{"compound": "Y2BiSe", "space_group": "R-3m", "method": "r2SCAN+rVV10", "number of electrons in occupied 4d states per Y atom": 2.1, "number of electrons in occupied 6s states per Bi atom": 1.6, "centroid of the occupied Bi 6s PDOS (EF = 0) [eV]": -11.39, "number of electrons in occupied 6p states per Bi atom": 3.8, "centroid of the occupied Bi 6p PDOS (EF = 0) [eV]": -2.79, "number of electrons in occupied 4p states per Se atom": 4.6}
{"compound": "Ti₄O₇ (tetratitanium heptoxide)", "space_group": "#1", "method": "r2SCAN+U", "number of electrons in occupied 3d states per Ti atom": 2.0, "normalized first moment of the occupied Ti 3d projected density of states about the VBM [eV]": -4.72, "number of electrons in occupied 2p states per O atom": 4.9, "normalized first moment of the occupied O 2p projected density of states about the VBM [eV]": -5.12}
{"compound": "Ca₃Sc₂HfAs₆", "space_group": "#12", "method": "DFT (r2SCAN)", "number of electrons in occupied 3d states per Sc atom": 1.7, "number of electrons in occupied 5d states per Hf atom": 2.8, "number of electrons in occupied 4s states per As atom": 1.7, "centroid of the occupied As 4s PDOS (EF = 0) [eV]": -9.80, "number of electrons in occupied 4p states per As atom": 4.3, "centroid of the occupied As 4p PDOS (EF = 0) [eV]": -1.65}
{"compound": "Ba₆RhPd", "space_group": "#163", "method": "DFT (r2SCAN)", "number of electrons in occupied 5p states per Ba atom": 6.0, "centroid of the occupied Ba 5p PDOS (EF = 0) [eV]": -14.31, "number of electrons in occupied 4d states per Rh atom": 9.1, "centroid of the occupied Rh 4d PDOS (EF = 0) [eV]": -1.83, "number of electrons in occupied 4d states per Pd atom": 9.7, "centroid of the occupied Pd 4d PDOS (EF = 0) [eV]": -2.82}
{"compound": "Zr6PdGa", "space_group": "Pm-3", "method": "DFT (r2SCAN)", "number of electrons in occupied 4d states per Zr atom": 3.1, "centroid of the occupied Zr 4d PDOS (EF = 0) [eV]": -1.33, "number of electrons in occupied 4d states per Pd atom": 9.1, "centroid of the occupied Pd 4d PDOS (EF = 0) [eV]": -3.38, "number of electrons in occupied 4s states per Ga atom": 1.2, "centroid of the occupied Ga 4s PDOS (EF = 0) [eV]": -6.66}
{"compound": "Ta₄NbB₆", "space_group": "#65", "method": "DFT (r2SCAN)", "number of electrons in occupied 5d states per Ta atom": 3.9, "centroid of the occupied Ta 5d PDOS (EF = 0) [eV]": -3.67, "number of electrons in occupied 4d states per Nb atom": 4.1, "centroid of the occupied Nb 4d PDOS (EF = 0) [eV]": -4.43, "number of electrons in occupied 2p states per B atom": 2.5, "centroid of the occupied B 2p PDOS (EF = 0) [eV]": -5.38}
{"compound": "La2Co3Sn5", "space_group": "Ibam", "method": "DFT (r2SCAN)", "number of electrons in occupied 5d states per La atom": 2.3, "centroid of the occupied La 5d PDOS (EF = 0) [eV]": -2.45, "number of electrons in occupied 4f states per La atom": 0.2, "centroid of the occupied La 4f PDOS (EF = 0) [eV]": -1.44, "number of electrons in occupied 3d states per Co atom": 7.9, "centroid of the occupied Co 3d PDOS (EF = 0) [eV]": -1.78}
{"compound": "Cs3LiPa3Se8", "space_group": "R-3m", "method": "r2SCAN+rVV10", "number of electrons in occupied 5p states per Cs atom": 6.0, "normalized first moment of the occupied Cs 5p projected density of states about the VBM [eV]": -9.76, "number of electrons in occupied 6d states per Pa atom": 2.4, "number of electrons in occupied 5f states per Pa atom": 1.8, "normalized first moment of the occupied Pa 5f projected density of states about the VBM [eV]": -1.05, "number of electrons in occupied 4p states per Se atom": 4.6}
{"compound": "KAgUCl₆", "space_group": "#163", "method": "r2SCAN+U", "number of electrons in occupied 3p states per K atom": 6.0, "normalized first moment of the occupied K 3p projected density of states about the VBM [eV]": -12.39, "number of electrons in occupied 4d states per Ag atom": 9.9, "normalized first moment of the occupied Ag 4d projected density of states about the VBM [eV]": -1.61, "number of electrons in occupied 6d states per U atom": 2.1, "number of electrons in occupied 5f states per U atom": 2.8}
{"compound": "YHfAs₂", "space_group": "#166", "method": "DFT (r2SCAN)", "number of electrons in occupied 4d states per Y atom": 2.1, "number of electrons in occupied 5d states per Hf atom": 2.9, "number of electrons in occupied 4s states per As atom": 1.5, "centroid of the occupied As 4s PDOS (EF = 0) [eV]": -11.73, "number of electrons in occupied 4p states per As atom": 3.9, "centroid of the occupied As 4p PDOS (EF = 0) [eV]": -3.72}
{"compound": "FeZr₆Cl₁₄", "space_group": "#64", "method": "r2SCAN+rVV10", "number of electrons in occupied 3d states per Fe atom": 6.8, "normalized first moment of the occupied Fe 3d projected density of states about the VBM [eV]": -1.71, "number of electrons in occupied 4d states per Zr atom": 2.7, "number of electrons in occupied 3p states per Cl atom": 5.4, "normalized first moment of the occupied Cl 3p projected density of states about the VBM [eV]": -4.28}
{"compound": "Ca3Rh2Pd2As4", "space_group": "P-3m1", "method": "DFT (r2SCAN)", "number of electrons in occupied 4p states per As atom": 4.0, "centroid of the occupied As 4p PDOS (EF = 0) [eV]": -3.35}
{"compound": "Ra₂AmReO₆", "space_group": "#225", "method": "DFT (r2SCAN)", "number of electrons in occupied 6d states per Am atom": 1.4, "centroid of the occupied Am 6d PDOS (EF = 0) [eV]": -4.94, "number of electrons in occupied 5f states per Am atom": 6.3, "centroid of the occupied Am 5f PDOS (EF = 0) [eV]": -1.14, "number of electrons in occupied 5d states per Re atom": 4.3, "centroid of the occupied Re 5d PDOS (EF = 0) [eV]": -4.84}
{"compound": "C₁₀H₁₈N₈S₂", "space_group": "#15", "method": "r2SCAN+rVV10", "number of electrons in occupied 2p states per C atom": 2.9, "normalized first moment of the occupied C 2p projected density of states about the VBM [eV]": -4.78, "number of electrons in occupied 1s states per H atom": 0.7, "normalized first moment of the occupied H 1s projected density of states about the VBM [eV]": -4.91, "number of electrons in occupied 2p states per N atom": 3.1, "normalized first moment of the occupied N 2p projected density of states about the VBM [eV]": -4.34}
{"compound": "YGa₂Ge₂", "space_group": "#164", "method": "DFT (r2SCAN)", "number of electrons in occupied 4d states per Y atom": 2.0, "centroid of the occupied Y 4d PDOS (EF = 0) [eV]": -2.93, "number of electrons in occupied 4s states per Ga atom": 1.1, "centroid of the occupied Ga 4s PDOS (EF = 0) [eV]": -6.78, "number of electrons in occupied 4p states per Ga atom": 1.9, "centroid of the occupied Ga 4p PDOS (EF = 0) [eV]": -4.61}
{"compound": "PdRe₂O₈", "space_group": "#147", "method": "r2SCAN+rVV10", "number of electrons in occupied 4d states per Pd atom": 8.3, "normalized first moment of the occupied Pd 4d projected density of states about the VBM [eV]": -2.26, "number of electrons in occupied 5d states per Re atom": 3.9, "normalized first moment of the occupied Re 5d projected density of states about the VBM [eV]": -5.61, "number of electrons in occupied 2p states per O atom": 4.7, "normalized first moment of the occupied O 2p projected density of states about the VBM [eV]": -3.60}
{"compound": "SrPb₂IrO₆", "space_group": "#14", "method": "DFT (r2SCAN)", "number of electrons in occupied 2p states per O atom": 4.9, "centroid of the occupied O 2p PDOS (EF = 0) [eV]": -3.42}
{"compound": "Ba₂HoReO₆", "space_group": "#225", "method": "DFT (r2SCAN)", "number of electrons in occupied 2p states per O atom": 5.0, "centroid of the occupied O 2p PDOS (EF = 0) [eV]": -4.43}
{"compound": "Rb₂Sc₂SnS₆", "space_group": "#12", "method": "r2SCAN+rVV10", "number of electrons in occupied 4p states per Rb atom": 6.0, "normalized first moment of the occupied Rb 4p projected density of states about the VBM [eV]": -10.33, "number of electrons in occupied 3d states per Sc atom": 1.5, "number of electrons in occupied 5s states per Sn atom": 1.1, "normalized first moment of the occupied Sn 5s projected density of states about the VBM [eV]": -7.58, "number of electrons in occupied 5p states per Sn atom": 2.0}
{"compound": "C₂₆H₄₈N₂O₄", "space_group": "#2", "method": "r2SCAN+rVV10", "number of electrons in occupied 2p states per N atom": 3.6, "normalized first moment of the occupied N 2p projected density of states about the VBM [eV]": -4.12}
{"compound": "Na3Tl3SnI8", "space_group": "R-3m", "method": "r2SCAN+rVV10", "number of electrons in occupied 5p states per I atom": 5.4, "normalized first moment of the occupied I 5p projected density of states about the VBM [eV]": -1.66}
{"compound": "C₂₃H₁₃NO₂", "space_group": "#11", "method": "r2SCAN+rVV10", "number of electrons in occupied 2p states per N atom": 3.5, "normalized first moment of the occupied N 2p projected density of states about the VBM [eV]": -3.47}
{"compound": "Ag2GeO3", "space_group": "P212121", "method": "DFT (r2SCAN)", "number of electrons in occupied 4d states per Ag atom": 9.8, "normalized first moment of the occupied Ag 4d projected density of states about the VBM [eV]": -2.47, "number of electrons in occupied 4s states per Ge atom": 0.5, "normalized first moment of the occupied Ge 4s projected density of states about the VBM [eV]": -8.63, "number of electrons in occupied 4p states per Ge atom": 1.0, "normalized first moment of the occupied Ge 4p projected density of states about the VBM [eV]": -5.54}
{"compound": "TlV₃O₈", "space_group": "#11", "method": "DFT (r2SCAN)", "number of electrons in occupied 2p states per O atom": 4.7, "normalized first moment of the occupied O 2p projected density of states about the VBM [eV]": -2.57}
{"compound": "BaCu2SnSeS3", "space_group": "P1", "method": "r2SCAN+rVV10", "number of electrons in occupied 5p states per Ba atom": 6.0, "normalized first moment of the occupied Ba 5p projected density of states about the VBM [eV]": -12.89, "number of electrons in occupied 3d states per Cu atom": 9.7, "normalized first moment of the occupied Cu 3d projected density of states about the VBM [eV]": -1.75, "number of electrons in occupied 5s states per Sn atom": 1.2, "normalized first moment of the occupied Sn 5s projected density of states about the VBM [eV]": -8.75}
{"compound": "Cs₅AcO₄", "space_group": "#12", "method": "r2SCAN+rVV10", "number of electrons in occupied 5p states per Cs atom": 5.9, "normalized first moment of the occupied Cs 5p projected density of states about the VBM [eV]": -8.68, "number of electrons in occupied 6d states per Ac atom": 1.2, "normalized first moment of the occupied Ac 6d projected density of states about the VBM [eV]": -1.36, "number of electrons in occupied 5f states per Ac atom": 0.5, "normalized first moment of the occupied Ac 5f projected density of states about the VBM [eV]": -1.38}
{"compound": "LiFeAs (lithium iron arsenide)", "space_group": "#129", "method": "DFT (r2SCAN)", "number of electrons in occupied 3d states per Fe atom": 6.7, "centroid of the occupied Fe 3d PDOS (EF = 0) [eV]": -3.01, "number of electrons in occupied 4s states per As atom": 1.7, "centroid of the occupied As 4s PDOS (EF = 0) [eV]": -11.52, "number of electrons in occupied 4p states per As atom": 4.3, "centroid of the occupied As 4p PDOS (EF = 0) [eV]": -3.46}
{"compound": "BaFeH₂P₃O₁₁", "space_group": "#1", "method": "r2SCAN+U", "number of electrons in occupied 3p states per P atom": 1.1, "normalized first moment of the occupied P 3p projected density of states about the VBM [eV]": -5.29, "number of electrons in occupied 2p states per O atom": 5.1, "normalized first moment of the occupied O 2p projected density of states about the VBM [eV]": -2.91}
{"compound": "SrPdAuSi2", "space_group": "I-4m2", "method": "DFT (r2SCAN)", "number of electrons in occupied 4d states per Pd atom": 9.4, "centroid of the occupied Pd 4d PDOS (EF = 0) [eV]": -3.39, "number of electrons in occupied 5d states per Au atom": 9.6, "centroid of the occupied Au 5d PDOS (EF = 0) [eV]": -5.47, "number of electrons in occupied 3p states per Si atom": 3.2, "centroid of the occupied Si 3p PDOS (EF = 0) [eV]": -3.31}
{"compound": "BiSbCl₆", "space_group": "#1", "method": "r2SCAN+rVV10", "number of electrons in occupied 6s states per Bi atom": 1.9, "normalized first moment of the occupied Bi 6s projected density of states about the VBM [eV]": -9.27, "number of electrons in occupied 6p states per Bi atom": 1.8, "number of electrons in occupied 5s states per Sb atom": 1.9, "normalized first moment of the occupied Sb 5s projected density of states about the VBM [eV]": -7.01, "number of electrons in occupied 5p states per Sb atom": 2.0}
{"compound": "Sr₂YRh₄Sb₃", "space_group": "#115", "method": "DFT (r2SCAN)", "number of electrons in occupied 5p states per Sb atom": 3.6, "centroid of the occupied Sb 5p PDOS (EF = 0) [eV]": -3.64}
{"compound": "Sc₈P₃S₄", "space_group": "#12", "method": "DFT (r2SCAN)", "number of electrons in occupied 3d states per Sc atom": 1.9, "centroid of the occupied Sc 3d PDOS (EF = 0) [eV]": -3.09, "number of electrons in occupied 3p states per P atom": 4.1, "centroid of the occupied P 3p PDOS (EF = 0) [eV]": -3.48, "number of electrons in occupied 3p states per S atom": 4.8, "centroid of the occupied S 3p PDOS (EF = 0) [eV]": -5.39}